Calculated properties

- NbTi₂Ge₂ (P4/mbm), compare: mixture: PBEsol against the same mixture relaxed again formation energy with respect to competing phases (PBEsol) 16 meV atom⁻¹
- (213̄0)-oriented hexagonal ZnSe surface: r2SCAN specific surface energy 0.38 J/m2 [observed: ZnSe (F-43m): surface energy = 0.6 J/m² ((110) face, fracture energy, fracture experiments)]
- Zn₄CdSe₅ (I4̄m2), neutral vacancy on the zinc sublattice (V_Zn), in the zinc-rich limit: r²SCAN+rVV10 energy of formation 3.63 eV
- SnInSrH (P3m1): r²SCAN+rVV10 ΔH_f -0.51 eV per atom